DFT results

Task: estimate the PW6B95-D3(BJ)//ωB97X-D3(BJ) result for the gas-phase ligand exchange Co(acac)2 + SiH2Cl2 → Co(acac)Cl + SiH2ClOC(CH3)(CHC(CH3)(O)) (acac: acetylacetonate) (remark: not checked against measurements).
Answer: ΔH_rxn at 298 K 48.1 kJ/mol

Task: estimate the r²SCAN result for an O atom (bonded to 3 In and 1 Zn; to 3 In without the defect; 3.51 Å from the defect) at an O vacancy holding one H (charge +1; as H on metal; the missing O was bonded to 2 In and 2 Ga; nearest metals In at 2.1 Å, Ga at 2.2 Å, Ga at 2.4 Å, In at 2.5 Å and Zn at 2.9 Å) in amorphous mixed oxide of indium, gallium and zinc in the atomic proportions 2:3:1 (remark: such values missed their lab check; a learned potential made the glass).
Answer: oxygen-17 quadrupolar coupling C_Q 4.77 MHz and quadrupolar asymmetry parameter ηQ 0.51